Computed values

cubic Ir6Mg2B (space group #225) by linear response in LDA → largest Stoner factor 0.37
monoclinic Sn4Ni2Co (space group #12) by linear response in LDA → largest Stoner factor 0.69